crystal; theory; remark; magnetic moment per atom [Bohr magnetons per atom]
α′-NaV2O5; r²SCAN+D3; in its own antiferromagnetic order; 0.00